Simulation summary

Q: What does HSE06 on r2SCAN geometries give for a Zn atom (bonded to 4 O; 2.93 Å from the defect) at interstitial H (charge -1; as a hydroxyl; nearest metals Zn at 2.4 Å, Zn at 2.6 Å, Zn at 2.7 Å, Zn at 2.9 Å and Zn at 3.0 Å) in amorphous In-Zn oxide (In:Zn = 1:5) (remark: such values missed their lab check; a learned potential made the glass; it may ionize in a larger cell; metals trap two of the electrons, and in HSE06 such forms are almost never as stable as charge +1)?
A: The quadrupole coupling C_Q of ⁶⁷Zn is -27.4 MHz.

Task: estimate the LAK on r2SCAN geometries result for a Zn atom (neighbours O at 1.96, 1.97, 2.02 and 2.37 Å; H at 1.64 Å; nearest metal In at 2.97 Å; 1.64 Å from the defect) at interstitial H (charge -1; as H on metal; nearest metals Zn at 1.6 Å, In at 1.8 Å, Zn at 2.3 Å, Zn at 3.3 Å and In at 3.4 Å) in non-crystalline In-Zn oxide of metal composition In:Zn = 1:2 (remark: such values missed their lab check; a learned potential made the glass; usually not the lowest form at this charge; the sign means little, as η is near 1).
Answer: quadrupole coupling C_Q of ⁶⁷Zn 8.5 MHz and field-gradient asymmetry η 0.92

Task: estimate the LAK on r2SCAN geometries result for a Zn atom (bonded to 3 O; to 4 O without the defect; 1.89 Å from the defect) at an O vacancy holding one H (charge -1; as H on metal; the missing O was bonded to 1 Ga and 3 Zn; nearest metals Zn at 1.8 Å, Zn at 1.9 Å, Zn at 1.9 Å, Ga at 2.3 Å and Zn at 3.2 Å) in non-crystalline Ga-Zn oxide of metal composition Ga:Zn = 1:2 (remark: such values missed their lab check; a learned potential made the glass; metals trap two of the electrons, and in HSE06 such forms are almost never as stable as charge +1).
Answer: quadrupole coupling C_Q of ⁶⁷Zn 15.2 MHz

Task: estimate the HSE06 on r2SCAN geometries result for a Zn atom (bonded to 4 O; 3.96 Å from the defect) at an O vacancy holding one H (charge -1; as H on metal; the missing O was bonded to 2 In and 1 Zn; nearest metals In at 1.4 Å, In at 2.0 Å, Zn at 3.1 Å, Zn at 3.2 Å and In at 3.7 Å) in non-crystalline In-Zn oxide of metal composition In:Zn = 2:1 (remark: such values missed their lab check; a learned potential made the glass; metals trap two of the electrons, and in HSE06 such forms are almost never as stable as charge +1; includes a lasting rearrangement of the glass).
Answer: quadrupole coupling C_Q of ⁶⁷Zn 33.0 MHz

Q: What does LAK on r2SCAN geometries give for a Zn atom (bonded to 4 O; 3.81 Å from the defect) at an O vacancy with one H 2.1 Å away (charge -1; as H on metal; the missing O was bonded to 1 Ga and 2 Zn; the metals nearest to the vacant site are Ga at 1.4 Å, Zn at 1.7 Å, Zn at 1.7 Å, Zn at 2.9 Å and Ga at 3.2 Å) in non-crystalline Ga-Zn oxide of metal composition Ga:Zn = 1:5 (remark: such values missed their lab check; a learned potential made the glass; metals trap two of the electrons, and in HSE06 such forms are almost never as stable as charge +1)?
A: The quadrupole coupling C_Q of ⁶⁷Zn is 21.8 MHz.

Q: What does r2SCAN with semicore states give for a Zn atom (bonded to 4 O at 1.91 to 2.15 Å) in amorphous Ga-Zn oxide (Ga:Zn = 1:1) (defect-free, quenched sample 3) (remark: such values missed their lab check; a learned potential made the glass)?
A: The quadrupole coupling C_Q of ⁶⁷Zn is 27.9 MHz.

Task: estimate the LAK on r2SCAN geometries result for a Zn atom (bonded to 3 O and 1 H; to 3 O without the defect; 1.70 Å from the defect) at interstitial H (charge -1; as H on metal; nearest metals Zn at 1.6 Å, Zn at 1.7 Å, Zn at 2.9 Å, Zn at 3.1 Å and Zn at 3.2 Å) in amorphous In-Ga-Zn oxide (In:Ga:Zn = 1:3:6) (remark: such values missed their lab check; a learned potential made the glass; usually not the lowest form at this charge; includes a lasting rearrangement of the glass).
Answer: quadrupole coupling C_Q of ⁶⁷Zn -19.9 MHz

Task: estimate the LAK on r2SCAN geometries result for a Zn atom (bonded to 4 O at 1.95 to 2.04 Å) in amorphous In-Zn oxide (In:Zn = 1:3) (defect-free, quenched sample 5) (remark: such values missed their lab check; a learned potential made the glass).
Answer: quadrupole coupling C_Q of ⁶⁷Zn 17.5 MHz

Q: What does DFT-r2SCAN give for a Zn atom (bonded to 4 O; to 5 O without the defect; 3.60 Å from the defect) at an O vacancy with one H 2.3 Å away (charge -1; as H on metal; the missing O was bonded to 3 In and 1 Ga; the metals nearest to the vacant site are In at 1.9 Å, In at 1.9 Å, Ga at 2.1 Å, In at 2.6 Å and Ga at 3.6 Å) in am-InGaZnO₄ (remark: such values missed their lab check; a learned potential made the glass; it may ionize in a larger cell; metals trap two of the electrons, and in HSE06 such forms are almost never as stable as charge +1)?
A: The quadrupole coupling C_Q of ⁶⁷Zn is 30.4 MHz and the field-gradient asymmetry η is 0.55.

Task: estimate the HSE06 on r2SCAN geometries result for a Zn atom (bonded to 5 O; to 4 O without the defect; 3.35 Å from the defect) at an O vacancy (charge +2; the missing O was bonded to 3 Ga; nearest metals Ga at 1.7 Å, Ga at 1.9 Å, Ga at 2.5 Å, Ga at 3.3 Å and Zn at 3.3 Å) in non-crystalline Ga-Zn oxide of metal composition Ga:Zn = 2:1 (remark: such values missed their lab check; a learned potential made the glass; includes a lasting rearrangement of the glass).
Answer: quadrupole coupling C_Q of ⁶⁷Zn -15.1 MHz

Q: What does LAK on r2SCAN geometries give for a Zn atom (bonded to 4 O; to 5 O without the defect; 2.99 Å from the defect) at an O vacancy holding one H (charge +1; as H on metal; the missing O was bonded to 2 In and 2 Zn; nearest metals Zn at 2.0 Å, In at 2.3 Å, In at 2.3 Å, Zn at 3.0 Å and Zn at 3.1 Å) in amorphous In-Ga-Zn oxide (In:Ga:Zn = 2:1:3) (remark: such values missed their lab check; a learned potential made the glass)?
A: The quadrupole coupling C_Q of ⁶⁷Zn is -16.8 MHz.

Q: What does LAK on r2SCAN geometries give for a Zn atom (bonded to 5 O; 3.79 Å from the defect) at an O vacancy holding one H (charge -1; as H on metal; the missing O was bonded to 2 In, 1 Ga and 1 Zn; nearest metals Ga at 2.1 Å, In at 2.2 Å, Zn at 2.2 Å, In at 2.4 Å and Zn at 3.2 Å) in a-InGaZnO (In:Ga:Zn = 1:3:2) (remark: such values missed their lab check; a learned potential made the glass; it may ionize in a larger cell; metals trap two of the electrons, and in HSE06 such forms are almost never as stable as charge +1)?
A: The quadrupole coupling C_Q of ⁶⁷Zn is 26.9 MHz.